Simulation summary

PBEsol run on LaF3 (lanthanum fluoride) (space group P-3c1, no. 165), O_F center (next to 6 F and 3 La), 1-in-54 replacement finished: net spin moment of the cell = 1 μB, largest spin moment on one atom = 0.867 μB
r2SCAN run on D022 Pd3In, substitutional vanadium on the In site, 1-in-8 replacement (remark: doubtful) finished: net spin moment of the cell = 2.001 μB
r2SCAN+rVV10 run on two-layer pseudowollastonite (calcium metasilicate) (space group C2/c, no. 15), Cr_Si center (site 2 of 2), 1-in-6 replacement finished: net spin moment of the cell = 2 μB, largest spin moment on one atom = 1.552 μB
LDA run on ordered MoS1.5Se0.5 (space group R3m, no. 160), As_Se center (site 1 of 2), 1-in-6 replacement (remark: doubtful) finished: net spin moment of the cell = 0.000 μB, largest spin moment on one atom = 0.000 μB